Relaxed structures from a DFT study of interstitial H near the interface of amorphous Al2O3 on monolayer WSe2

They can include metastable forms and reference structures, such as a clean host or a free molecule. Learned potentials proposed many of the starting structures, and made any amorphous part.

A periodic cell (Al64H9O100Se32W16, charge +1), relaxed in r2SCAN+rVV10:
221
Lattice="13.1978 0 0 0 11.4296 0 0 0 19.3007" pbc="T T T"
Se 0.73 0.886 1.622
Se 4.019 0.896 1.575
Se 7.328 0.907 1.586
Se 10.619 0.91 1.626
Se 2.363 3.735 1.589
Se 5.675 3.739 1.594
Se 8.963 3.764 1.639
Se 0.703 6.598 1.61
Se 4.027 6.581 1.552
Se 7.334 6.59 1.582
Se 2.363 9.469 1.558
Se 5.673 9.467 1.55
Se 8.976 9.474 1.584
Se 12.256 9.487 1.594
Se 12.248 3.779 1.662
Se 10.614 6.637 1.689
W 2.389 5.642 3.241
W 5.671 5.654 3.246
W 0.72 8.529 3.242
W 4.019 8.494 3.203
W 7.312 8.506 3.227
W 2.387 11.362 3.249
W 5.669 11.371 3.235
W 0.728 2.804 3.285
W 4.015 2.794 3.257
W 7.317 2.796 3.279
W 10.607 2.809 3.305
W 8.951 5.659 3.304
W 12.266 5.662 3.312
W 10.618 8.549 3.287
W 8.956 11.369 3.264
W 12.275 11.372 3.279
Se 0.745 0.889 4.923
Se 4.03 0.886 4.92
Se 7.301 0.882 4.93
Se 10.604 0.883 4.941
Se 2.382 3.756 4.94
Se 5.657 3.755 4.93
Se 0.749 6.617 4.908
Se 4.024 6.607 4.898
Se 7.292 6.627 4.931
Se 2.398 9.441 4.888
Se 5.645 9.454 4.875
Se 8.929 9.458 4.912
Se 12.287 9.476 4.942
Se 8.948 3.75 4.973
Se 12.275 3.751 4.974
Se 10.611 6.638 4.962
H 1.433 7.669 7.028
H 1.727 11.203 7.126
H 9.561 6.288 7.454
O 12.363 0.6 7.666
H 7.465 8.517 7.744
O 6.983 9.362 7.788
O 9.722 10.293 7.753
O 1.498 10.555 7.804
O 1.414 2.236 7.893
O 9.467 5.46 7.932
Al 10.642 0.428 8.035
O 1.339 7.65 7.992
O 6.875 6.141 8.125
O 4.232 7.516 8.1
O 9.111 1.154 8.209
O 6.631 0.473 8.304
O 11.657 3.237 8.327
O 7.074 3.407 8.302
O 12.051 6.007 8.329
O 12.142 8.982 8.336
O 4.292 1.94 8.384
Al 12.982 2.183 8.432
Al 8.044 10.898 8.356
O 4.395 4.743 8.514
Al 5.333 8.944 8.482
O 4.236 10.312 8.596
Al 13.018 10.573 8.574
Al 5.379 3.304 8.681
Al 12.875 7.402 8.714
Al 10.926 4.748 8.815
Al 7.949 4.976 8.799
Al 5.37 6.314 8.878
Al 5.066 0.422 8.973
Al 2.743 7.337 9.031
Al 10.575 9.461 9.043
Al 2.62 2.016 9.059
Al 8.258 2.346 9.091
Al 2.459 10.289 9.353
O 9.319 3.714 9.518
O 11.364 11.045 9.635
O 5.941 8.022 9.82
O 2.309 5.856 9.855
O 9.765 8.212 9.87
O 2.705 0.488 10.012
O 0.733 10.089 10.017
O 8.365 10.485 10.097
O 13.156 1.74 10.211
Al 3.602 4.616 10.174
O 2.895 8.679 10.201
O 2.469 3.192 10.409
O 5.282 3.381 10.513
O 0.112 7.427 10.467
O 7.74 1.75 10.637
O 10.644 5.505 10.648
O 4.915 5.921 10.638
O 5.102 0.623 10.72
O 7.597 5.024 10.654
Al 11.951 0.72 11.125
Al 1.003 5.978 11.11
Al 8.514 8.957 11.107
Al 9.23 4.43 11.22
O 0.054 4.454 11.258
Al 10.684 7.255 11.271
Al 8.555 0.283 11.436
Al 13.178 9.204 11.362
Al 6.146 1.808 11.531
Al 0.903 2.799 11.463
Al 5.743 7.654 11.495
Al 6.017 4.746 11.57
Al 3.522 0.595 11.655
O 10.241 0.921 11.654
O 11.454 8.854 11.702
O 9.07 7.451 11.969
Al 2.995 8.668 11.985
O 6.889 8.923 12.024
O 10.434 3.464 12.147
Al 11.711 4.721 12.16
O 12.631 10.832 12.231
O 3.612 10.346 12.4
O 2.001 6.201 12.489
O 1.309 8.858 12.537
O 9.067 10.082 12.484
O 7.061 0.434 12.551
O 1.878 0.972 12.556
O 12.57 1.855 12.644
O 6.593 3.284 12.633
O 6.432 6.346 12.642
O 4.37 7.782 12.632
O 11.662 6.471 12.653
O 4.306 1.877 12.798
O 1.803 3.438 13.037
O 4.501 4.758 13.016
O 8.749 5.103 13.13
Al 10.828 9.999 13.057
Al 10.59 1.92 13.217
Al 8.096 6.738 13.156
Al 0.318 0.489 13.456
Al 7.38 9.654 13.598
Al 2.646 5.092 13.687
O 8.735 2.204 13.786
O 12.201 4.293 13.83
Al 4.991 6.469 13.805
Al 2.747 1.941 13.888
Al 5.191 3.206 13.905
Al 7.931 3.761 13.861
O 10.812 0.076 14.043
Al 7.509 0.999 14.139
Al 3.957 10.376 14.129
Al 0.472 3.522 14.29
Al 11.81 7.057 14.281
O 7.902 8.031 14.349
Al 1.197 8.966 14.268
O 10.999 8.685 14.373
O 5.584 9.964 14.625
O 0.497 10.533 14.705
O 6.553 4.314 14.849
O 3.558 6.167 14.837
O 7.935 10.872 14.793
O 3.337 0.452 14.874
O 6.143 1.811 14.928
O 0.932 1.868 14.858
O 2.883 9.099 14.852
O 11.008 2.316 14.981
O 3.656 3.201 14.953
O 1.377 4.897 14.996
O 0.243 7.619 14.958
Al 11.226 4.06 15.336
O 5.82 6.998 15.449
O 11.166 5.96 15.524
Al 10.636 0.645 15.724
O 9.461 4.187 15.953
Al 7.559 7.646 16.081
Al 10.558 8.945 16.107
O 12.805 3.614 16.288
Al 4.397 6.43 16.345
O 8.973 1.208 16.414
Al 5.779 10.155 16.4
O 12.238 0.503 16.535
O 9.419 7.705 16.531
O 9.934 10.476 16.533
Al 0.217 10.596 16.53
Al 8.245 10.916 16.548
Al 3.23 0.525 16.644
Al 0.246 1.835 16.638
Al 6.645 4.694 16.553
Al 6.106 1.77 16.703
Al 3.671 3.493 16.714
Al 0.938 4.739 16.651
Al 9.656 5.934 16.666
Al 0.185 7.879 16.72
Al 3.04 8.963 16.665
O 7.766 5.99 16.843
O 7.192 9.223 16.827
O 12.143 9.072 16.897
Al 8.999 2.826 17.034
O 4.883 4.804 16.992
O 1.349 9.185 17.024
O 4.079 10.382 16.976
O 6.607 0.157 17.089
O 1.515 0.514 17.065
O 4.351 1.877 17.162
O 7.182 3.11 17.258
O 2.109 3.723 17.399
O 3.662 7.559 17.365
O 0.536 6.304 17.497
O 10.281 2.836 18.23
O 10.437 5.444 18.152
O 12.801 2.13 18.396
H 11.797 2.348 18.357
H 10.443 3.794 18.43
H 0.649 6.312 18.471
H 0.014 2.813 18.942
H 10.45 6.063 18.887

A periodic cell (Al64H9O100Se32W16, net moment 1 μB), relaxed in r2SCAN+rVV10:
221
Lattice="13.1978 0 0 0 11.4296 0 0 0 19.3007" pbc="T T T"
Se 4.029 6.526 1.547
Se 0.736 6.559 1.525
Se 5.673 9.414 1.54
Se 0.722 0.836 1.613
Se 4.021 0.85 1.559
Se 7.328 0.847 1.58
Se 10.623 0.839 1.606
Se 2.352 3.686 1.579
Se 5.67 3.685 1.579
Se 8.95 3.696 1.632
Se 7.336 6.54 1.555
Se 2.354 9.417 1.554
Se 8.979 9.416 1.579
Se 12.256 9.428 1.592
Se 12.223 3.751 1.683
Se 10.617 6.562 1.695
W 4.011 2.746 3.244
W 2.358 5.609 3.228
W 5.689 5.603 3.234
W 0.718 8.425 3.232
W 4.02 8.444 3.191
W 7.31 8.443 3.217
W 2.39 11.326 3.236
W 5.663 11.316 3.224
W 7.304 2.738 3.271
W 10.565 2.712 3.3
W 0.723 2.752 3.273
W 8.913 5.587 3.292
W 12.366 5.687 3.296
W 10.615 8.488 3.279
W 8.968 11.315 3.26
W 12.274 11.32 3.276
Se 0.746 0.843 4.914
Se 4.03 0.841 4.91
Se 7.296 0.821 4.92
Se 2.373 3.71 4.921
Se 5.647 3.703 4.921
Se 12.257 3.725 4.933
Se 4.025 6.552 4.876
Se 7.292 6.577 4.933
Se 10.614 6.563 4.936
Se 2.39 9.392 4.867
Se 5.642 9.398 4.862
Se 8.93 9.395 4.903
Se 12.291 9.412 4.929
Se 10.605 0.813 4.958
Se 8.932 3.688 4.964
Se 0.793 6.581 4.966
H 1.399 7.492 7.024
H 1.744 11.079 7.049
H 9.55 6.245 7.38
O 12.371 0.608 7.664
H 7.461 8.57 7.676
O 9.709 10.301 7.746
O 6.969 9.403 7.784
O 1.498 10.545 7.813
O 1.404 2.28 7.907
O 9.456 5.46 7.927
Al 10.638 0.439 7.972
O 1.323 7.632 7.988
O 6.863 6.149 8.133
O 4.22 7.527 8.104
O 9.11 1.162 8.21
O 6.636 0.516 8.338
O 11.636 3.234 8.34
O 7.061 3.419 8.303
O 12.133 8.989 8.345
O 4.28 1.952 8.391
Al 12.972 2.195 8.429
O 12.045 6.006 8.355
Al 8.041 10.922 8.352
O 4.38 4.756 8.52
Al 5.326 8.954 8.472
O 4.237 10.328 8.604
Al 13.013 10.579 8.568
Al 5.366 3.318 8.673
Al 12.864 7.408 8.715
Al 10.911 4.75 8.81
Al 7.94 4.983 8.795
Al 5.356 6.325 8.876
Al 5.061 0.44 8.98
Al 2.727 7.345 9.027
Al 10.565 9.481 9.038
Al 2.608 2.03 9.062
Al 8.239 2.348 9.083
Al 2.456 10.302 9.351
O 9.301 3.721 9.518
O 11.356 11.059 9.624
O 5.934 8.04 9.816
O 2.307 5.869 9.871
O 9.76 8.234 9.876
O 2.697 0.5 10.015
O 0.726 10.108 10.019
O 8.354 10.501 10.096
O 13.148 1.753 10.214
Al 3.597 4.625 10.182
O 2.881 8.69 10.198
O 2.464 3.201 10.422
O 5.275 3.396 10.513
O 0.104 7.443 10.472
O 7.738 1.769 10.646
O 4.912 5.936 10.64
O 5.091 0.64 10.729
O 7.588 5.036 10.656
O 10.626 5.514 10.653
Al 11.938 0.726 11.109
Al 0.992 5.992 11.114
Al 8.502 8.971 11.101
Al 9.217 4.434 11.217
O 0.042 4.468 11.26
Al 10.671 7.268 11.268
Al 8.547 0.296 11.434
Al 13.167 9.217 11.359
Al 6.142 1.824 11.531
Al 0.889 2.812 11.465
Al 5.731 7.663 11.488
Al 6.012 4.758 11.568
Al 3.51 0.613 11.657
O 10.233 0.928 11.655
O 11.446 8.864 11.709
O 9.056 7.464 11.967
Al 2.983 8.685 11.982
O 6.876 8.934 12.021
O 10.422 3.474 12.146
Al 11.697 4.734 12.158
O 12.619 10.846 12.227
O 3.601 10.362 12.4
O 1.979 6.215 12.499
O 1.299 8.874 12.538
O 9.055 10.092 12.483
O 7.053 0.444 12.552
O 1.866 0.985 12.56
O 12.556 1.868 12.648
O 6.582 3.298 12.637
O 6.419 6.359 12.643
O 4.357 7.794 12.626
O 11.647 6.484 12.653
O 4.29 1.893 12.803
O 1.786 3.452 13.043
O 4.485 4.771 13.013
O 8.737 5.115 13.134
Al 10.817 10.011 13.057
Al 10.584 1.93 13.212
Al 8.084 6.75 13.153
Al 0.304 0.502 13.454
Al 7.369 9.666 13.592
Al 2.627 5.103 13.692
O 8.723 2.215 13.778
O 12.187 4.306 13.828
Al 4.976 6.48 13.801
Al 2.73 1.955 13.893
Al 5.178 3.219 13.905
Al 7.926 3.775 13.874
O 10.802 0.086 14.044
Al 7.502 1.01 14.142
Al 3.943 10.389 14.131
Al 0.455 3.535 14.3
Al 11.794 7.071 14.281
O 7.888 8.043 14.345
Al 1.183 8.978 14.27
O 10.983 8.698 14.375
O 5.57 9.976 14.623
O 0.483 10.546 14.703
O 3.544 6.18 14.834
O 7.923 10.88 14.791
O 3.326 0.464 14.877
O 6.133 1.822 14.928
O 0.926 1.881 14.862
O 6.536 4.326 14.851
O 2.87 9.111 14.851
O 10.992 2.329 14.976
O 3.645 3.215 14.953
O 1.363 4.912 15.003
O 0.226 7.633 14.959
Al 11.207 4.071 15.332
O 5.805 7.011 15.444
O 11.144 5.97 15.518
Al 10.626 0.661 15.724
O 9.431 4.197 15.93
Al 7.544 7.658 16.077
Al 10.544 8.959 16.11
O 12.787 3.626 16.278
Al 4.383 6.442 16.341
O 8.952 1.221 16.397
Al 5.766 10.165 16.399
O 12.232 0.524 16.529
O 9.403 7.717 16.525
O 9.922 10.492 16.534
Al 0.204 10.611 16.53
Al 8.232 10.927 16.547
Al 3.22 0.535 16.649
Al 6.628 4.704 16.556
Al 6.094 1.78 16.704
Al 0.249 1.854 16.652
Al 3.655 3.5 16.714
Al 0.917 4.749 16.659
Al 9.637 5.946 16.662
Al 0.173 7.89 16.727
Al 3.027 8.976 16.667
O 7.748 6.003 16.836
O 7.18 9.234 16.822
O 12.131 9.087 16.892
Al 8.983 2.837 17.024
O 4.864 4.815 16.989
O 1.335 9.198 17.016
O 4.067 10.392 16.974
O 6.594 0.166 17.084
O 1.506 0.52 17.065
O 4.34 1.887 17.159
O 7.168 3.121 17.254
O 2.08 3.701 17.379
O 3.652 7.572 17.359
O 0.527 6.315 17.496
O 10.419 5.438 18.135
O 10.281 2.834 18.195
O 12.797 2.139 18.395
H 11.793 2.344 18.359
H 10.443 3.79 18.41
H 0.642 6.327 18.479
H 10.424 6.02 18.903
H 13.188 2.784 19.003

A periodic cell (Al64H9O100Se32W16, net moment 1 μB), relaxed in r2SCAN+rVV10:
221
Lattice="13.1978 0 0 0 11.4296 0 0 0 19.3007" pbc="T T T"
Se 3.971 0.945 1.533
Se 3.961 6.629 1.522
Se 7.296 6.64 1.513
Se 0.67 6.663 1.526
Se 2.299 9.509 1.536
Se 5.627 9.514 1.518
Se 0.679 0.919 1.611
Se 7.284 0.942 1.557
Se 10.585 0.936 1.589
Se 2.298 3.781 1.558
Se 5.622 3.78 1.551
Se 8.913 3.791 1.605
Se 8.932 9.517 1.562
Se 12.21 9.522 1.58
Se 12.182 3.836 1.657
Se 10.574 6.66 1.664
W 3.96 2.838 3.218
W 7.26 2.836 3.241
W 2.295 5.7 3.205
W 5.656 5.708 3.196
W 0.667 8.53 3.224
W 3.971 8.548 3.17
W 7.258 8.53 3.19
W 2.357 11.417 3.224
W 5.611 11.418 3.2
W 8.929 11.422 3.241
W 0.674 2.843 3.258
W 10.53 2.813 3.28
W 8.867 5.691 3.26
W 12.292 5.758 3.282
W 10.567 8.58 3.26
W 12.221 11.409 3.266
Se 3.977 6.645 4.839
Se 5.6 9.497 4.839
Se 0.703 0.931 4.9
Se 3.99 0.942 4.895
Se 7.248 0.925 4.895
Se 10.562 0.914 4.947
Se 2.329 3.803 4.899
Se 5.603 3.806 4.886
Se 8.886 3.788 4.933
Se 12.212 3.807 4.926
Se 0.731 6.671 4.938
Se 7.244 6.671 4.909
Se 10.556 6.657 4.917
Se 2.349 9.482 4.855
Se 8.876 9.493 4.876
Se 12.234 9.505 4.92
H 1.401 7.504 7.012
H 1.748 11.068 7.049
H 9.562 6.214 7.381
O 12.375 0.59 7.671
H 7.468 8.552 7.663
O 6.976 9.383 7.782
O 9.72 10.284 7.753
O 1.502 10.533 7.813
O 1.412 2.264 7.914
O 9.469 5.431 7.931
Al 10.646 0.424 7.999
O 1.33 7.611 7.981
O 6.876 6.124 8.14
O 4.233 7.503 8.099
O 9.116 1.14 8.23
O 6.647 0.494 8.348
O 11.643 3.21 8.35
O 7.068 3.396 8.315
O 12.143 8.968 8.342
O 4.29 1.933 8.401
Al 12.982 2.174 8.438
O 12.055 5.984 8.355
Al 8.051 10.9 8.36
O 4.391 4.736 8.531
Al 5.333 8.934 8.467
O 4.246 10.309 8.602
Al 13.02 10.56 8.57
Al 5.375 3.298 8.687
Al 12.873 7.387 8.713
Al 10.922 4.728 8.819
Al 7.953 4.958 8.801
Al 5.369 6.305 8.88
Al 5.07 0.42 8.987
Al 2.736 7.322 9.014
Al 10.577 9.457 9.039
Al 2.616 2.013 9.069
Al 8.24 2.323 9.099
Al 2.463 10.284 9.347
O 9.306 3.696 9.529
O 11.367 11.034 9.634
O 5.937 8.019 9.814
O 2.318 5.853 9.869
O 9.773 8.211 9.881
O 2.707 0.479 10.016
O 0.735 10.086 10.019
O 8.365 10.478 10.106
O 13.16 1.73 10.223
Al 3.603 4.608 10.189
O 2.89 8.668 10.184
O 2.475 3.183 10.43
O 5.286 3.376 10.528
O 0.111 7.423 10.47
O 5.102 0.617 10.735
O 7.741 1.748 10.666
O 7.602 5.02 10.666
O 10.636 5.49 10.655
O 4.927 5.913 10.652
Al 11.956 0.7 11.126
Al 0.998 5.971 11.11
Al 8.52 8.945 11.105
Al 9.23 4.409 11.227
O 0.051 4.448 11.252
Al 10.685 7.241 11.275
Al 8.556 0.275 11.443
Al 13.176 9.197 11.363
Al 0.892 2.797 11.479
Al 5.745 7.639 11.484
Al 6.143 1.8 11.552
Al 6.035 4.734 11.572
Al 3.518 0.591 11.658
O 10.244 0.899 11.665
O 11.455 8.841 11.718
O 9.068 7.438 11.972
Al 2.989 8.666 11.963
O 6.892 8.903 12.021
O 10.437 3.451 12.156
Al 11.716 4.709 12.167
O 12.637 10.817 12.239
O 3.619 10.332 12.388
O 1.988 6.19 12.495
O 1.316 8.852 12.533
O 9.063 10.064 12.498
O 7.064 0.409 12.568
O 1.889 0.94 12.573
O 4.363 7.779 12.616
O 12.57 1.833 12.653
O 6.586 3.284 12.658
O 6.421 6.335 12.656
O 11.658 6.459 12.654
O 4.309 1.863 12.81
O 1.789 3.416 13.048
O 4.474 4.761 13.054
O 8.738 5.088 13.143
Al 10.83 9.98 13.075
Al 10.596 1.904 13.218
Al 8.093 6.723 13.157
Al 0.323 0.472 13.473
Al 7.399 9.642 13.587
Al 2.612 5.074 13.693
O 8.729 2.189 13.779
O 12.22 4.281 13.826
Al 4.958 6.474 13.78
Al 2.737 1.919 13.903
Al 5.189 3.192 13.918
Al 7.942 3.753 13.908
O 10.823 0.056 14.059
Al 3.97 10.357 14.11
Al 7.524 0.978 14.155
Al 11.806 7.045 14.286
Al 1.179 8.934 14.266
Al 0.472 3.501 14.353
O 7.886 8.009 14.354
O 10.977 8.667 14.384
O 5.591 9.942 14.609
O 0.514 10.511 14.714
O 3.519 6.209 14.839
O 2.899 9.058 14.841
O 7.935 10.844 14.81
O 3.361 0.413 14.888
O 0.972 1.834 14.868
O 6.157 1.792 14.943
O 6.533 4.301 14.88
O 0.221 7.614 14.938
O 10.992 2.308 14.971
O 3.673 3.158 14.966
O 1.426 4.841 15.03
Al 11.222 4.046 15.326
O 11.11 5.934 15.491
O 5.776 7.023 15.469
Al 10.68 0.645 15.74
O 9.409 4.16 15.921
Al 7.573 7.639 16.09
Al 10.583 8.923 16.13
O 12.796 3.595 16.241
Al 4.409 6.33 16.299
O 8.981 1.189 16.404
Al 5.818 10.152 16.37
O 12.291 0.525 16.543
O 9.417 7.69 16.541
Al 0.212 10.56 16.544
Al 6.645 4.65 16.587
Al 3.015 8.993 16.617
O 9.966 10.464 16.552
Al 8.278 10.905 16.561
Al 3.251 0.482 16.659
Al 6.114 1.744 16.717
Al 0.356 1.86 16.695
Al 3.614 3.407 16.719
Al 0.9 4.762 16.7
Al 9.64 5.913 16.655
O 7.734 5.98 16.837
Al 0.205 7.767 16.766
O 7.198 9.203 16.837
O 12.179 9.037 16.887
Al 9.004 2.803 17.032
O 4.833 4.757 17.01
O 1.365 9.137 17.026
O 4.113 10.321 16.978
O 6.626 0.136 17.093
O 1.551 0.448 17.089
O 4.362 1.83 17.177
O 7.181 3.081 17.282
O 1.991 3.487 17.305
O 0.629 6.273 17.448
O 3.691 7.527 17.401
O 10.371 5.385 18.141
O 10.298 2.807 18.198
H 11.821 2.334 18.345
O 12.827 2.16 18.405
H 10.453 3.764 18.415
H 3.545 7.353 18.354
H 10.568 6.015 18.841
H 13.19 2.847 18.983

A periodic cell (Al64H9O100Se32W16, charge -1), relaxed in r2SCAN+rVV10:
221
Lattice="13.1978 0 0 0 11.4296 0 0 0 19.3007" pbc="T T T"
Se 0.282 0.433 1.616
Se 6.881 0.449 1.613
Se 3.578 0.454 1.608
Se 10.179 0.458 1.625
Se 1.922 3.304 1.628
Se 5.226 3.294 1.619
Se 8.519 3.307 1.635
Se 0.248 6.148 1.64
Se 3.564 6.141 1.597
Se 6.876 6.15 1.609
Se 1.866 8.965 1.648
Se 5.225 9.009 1.6
Se 8.525 9.016 1.608
Se 11.818 9.005 1.622
Se 11.812 3.332 1.687
Se 10.165 6.162 1.664
W 0.283 2.347 3.3
W 3.574 2.349 3.291
W 6.876 2.349 3.295
W 10.165 2.361 3.304
W 1.92 5.208 3.29
W 5.218 5.205 3.277
W 8.51 5.206 3.306
W 11.82 5.216 3.337
W 0.241 8.036 3.321
W 3.572 8.041 3.261
W 6.871 8.058 3.272
W 10.166 8.074 3.294
W 1.937 10.906 3.263
W 5.224 10.918 3.269
W 8.523 10.918 3.284
W 11.834 10.913 3.284
Se 0.305 0.429 4.922
Se 3.578 0.437 4.945
Se 6.869 0.436 4.946
Se 10.185 0.45 4.94
Se 3.575 6.154 4.95
Se 1.932 8.996 4.928
Se 5.212 9.008 4.929
Se 8.511 9.009 4.94
Se 1.931 3.308 4.96
Se 5.222 3.305 4.956
Se 8.515 3.303 4.978
Se 11.825 3.292 4.984
Se 0.282 6.14 4.996
Se 6.855 6.163 4.951
Se 10.157 6.179 4.964
Se 11.805 9.024 4.971
H 1.916 11.187 7.126
H 1.603 8.183 7.167
H 9.615 6.414 7.519
O 12.416 0.719 7.678
H 7.516 8.643 7.706
O 7.028 9.483 7.763
O 9.784 10.358 7.752
O 1.615 10.604 7.834
O 1.483 2.309 7.895
O 9.531 5.573 7.974
O 1.456 7.737 8.018
Al 10.708 0.486 8.053
O 6.945 6.22 8.117
O 4.292 7.624 8.143
O 9.194 1.247 8.195
O 6.718 0.587 8.297
O 11.776 3.396 8.342
O 7.155 3.502 8.304
O 12.087 6.161 8.28
O 12.251 9.1 8.314
O 4.373 2.046 8.362
Al 8.113 10.988 8.356
Al 13.056 2.297 8.451
O 4.468 4.839 8.512
Al 5.402 9.041 8.501
O 4.323 10.413 8.624
Al 13.115 10.694 8.572
Al 5.459 3.407 8.688
Al 12.976 7.507 8.689
Al 11.013 4.882 8.828
Al 8.02 5.07 8.819
Al 5.444 6.412 8.875
Al 5.149 0.532 8.962
Al 10.672 9.535 9.032
Al 2.703 2.118 9.051
Al 8.345 2.441 9.085
Al 2.827 7.476 9.136
Al 2.553 10.37 9.444
O 9.407 3.8 9.522
O 11.43 11.131 9.63
O 6.071 8.111 9.8
O 9.845 8.29 9.841
O 2.393 5.962 9.891
O 2.8 0.602 10.001
O 0.799 10.221 10.024
O 8.445 10.585 10.089
O 0.039 1.84 10.212
Al 3.69 4.723 10.184
O 2.982 8.793 10.317
O 2.567 3.29 10.403
O 0.166 7.51 10.444
O 5.381 3.499 10.514
O 7.835 1.853 10.633
O 10.743 5.598 10.634
O 5.015 6.02 10.627
O 5.209 0.779 10.69
O 7.697 5.127 10.655
Al 12.031 0.833 11.131
Al 8.625 9.056 11.103
Al 9.332 4.525 11.226
Al 1.091 6.103 11.15
O 0.166 4.555 11.257
Al 10.794 7.347 11.254
Al 0.035 9.312 11.341
Al 8.645 0.383 11.432
Al 6.244 1.936 11.534
Al 1.014 2.885 11.499
Al 5.854 7.76 11.477
Al 3.638 0.74 11.63
O 10.323 1.037 11.645
Al 6.114 4.866 11.582
O 11.513 8.966 11.661
O 9.187 7.551 11.96
O 7.009 9.021 12.006
O 10.546 3.569 12.149
Al 11.832 4.815 12.166
Al 3.069 8.806 12.244
O 12.682 10.94 12.228
O 3.779 10.527 12.316
O 7.157 0.547 12.542
O 1.959 1.14 12.503
O 2.09 6.338 12.525
O 1.291 8.963 12.492
O 9.172 10.196 12.466
O 12.652 1.949 12.634
O 6.706 3.406 12.633
O 6.557 6.446 12.635
O 11.777 6.574 12.628
O 4.521 7.853 12.6
O 4.415 2.023 12.77
O 4.614 4.887 13.021
O 1.911 3.578 13.05
O 8.864 5.202 13.116
Al 8.214 6.841 13.149
Al 10.934 10.119 13.051
Al 10.694 2.02 13.224
Al 0.421 0.6 13.441
Al 7.467 9.758 13.591
Al 2.755 5.241 13.722
O 8.839 2.313 13.782
O 12.339 4.391 13.821
Al 5.115 6.604 13.816
Al 2.851 2.075 13.867
Al 5.3 3.335 13.902
Al 8.049 3.875 13.879
O 10.904 0.195 14.047
Al 7.618 1.104 14.127
Al 4.077 10.481 14.07
Al 1.302 9.074 14.247
Al 11.935 7.181 14.257
O 8.019 8.132 14.34
O 3.025 9.109 14.288
Al 0.612 3.672 14.359
O 11.109 8.808 14.357
O 5.739 10.081 14.535
O 0.622 10.667 14.671
O 3.453 0.564 14.806
O 1.071 1.985 14.839
O 6.666 4.441 14.85
O 8.074 10.982 14.771
O 6.257 1.931 14.906
O 3.777 3.312 14.943
O 3.692 6.308 14.858
O 0.337 7.735 14.901
O 11.112 2.431 14.977
O 1.535 5.015 15.043
Al 11.342 4.172 15.322
O 11.227 6.061 15.441
O 5.96 7.106 15.48
Al 10.785 0.763 15.739
O 9.555 4.292 15.936
Al 7.707 7.754 16.082
Al 10.741 9.06 16.115
O 12.93 3.725 16.255
Al 5.905 10.242 16.312
O 9.107 1.313 16.43
Al 4.492 6.622 16.374
O 12.403 0.632 16.529
O 9.567 7.829 16.523
O 10.079 10.583 16.54
Al 0.386 10.686 16.492
Al 8.38 11.021 16.526
Al 3.366 0.609 16.572
Al 0.437 1.964 16.63
Al 6.734 4.838 16.553
Al 6.208 1.878 16.68
Al 3.757 3.609 16.703
Al 1.025 4.931 16.715
Al 9.809 6.053 16.656
Al 0.408 7.926 16.697
O 1.594 9.271 16.848
O 7.325 9.338 16.797
O 4.225 10.479 16.836
O 7.914 6.097 16.871
O 12.357 9.189 16.856
O 6.725 0.259 17.031
O 1.669 0.609 17.043
Al 9.096 2.941 17.024
O 4.966 4.936 16.986
O 4.459 1.981 17.131
O 7.274 3.227 17.239
O 2.167 3.75 17.359
O 0.551 6.407 17.46
O 3.915 7.694 17.536
Al 3.188 9.227 17.652
O 10.71 5.61 18.106
H 11.615 5.948 18.139
O 10.346 2.989 18.249
O 13.022 2.271 18.405
H 12.042 2.494 18.398
H 10.569 3.942 18.395
H 0.292 2.933 18.933
H 3.1 9.937 19.061
